Simulation summary

Q: What does r²SCAN give for MoN7Ta6(21-30) surface in #174?
A: The E_surf is 2.98 J/m^2.

Q: What does r²SCAN give for Pt2TaW(001) surface in #123?
A: The E_surf is 2.76 J/m^2.